Computed values

Within r2SCAN+rVV10, CaPaBr6 (space group C2/m) is found to have an E_above_hull of 21 meV per atom, a cohesive energy E_c of 4.14 eV per atom, a mass per unit volume of 4.49 g cm⁻³ and a DFT+SOC formation energy of -1.891 eV per atom.